DFT results

Calculations on the etch step CH2F2(g) → CH2F (on 1 O) + F (on 1 Zr) (CH2F2 breaking its C-F bond) on pristine monoclinic ZrO2(-111) (simulation box with 1.33 nm² in-plane area) with r²SCAN+rVV10 (remark: charges from the smooth valence density) yield an atoms-in-molecules charge on the reacting zirconium atom in the transition structure of 2.69 e, an atoms-in-molecules charge on the reacting oxygen atom in the transition structure of -1.20 e, an atoms-in-molecules charge on the reacting carbon atom in the transition structure of 0.85 e and an atoms-in-molecules charge on the reacting fluorine atom in the transition structure of -0.69 e.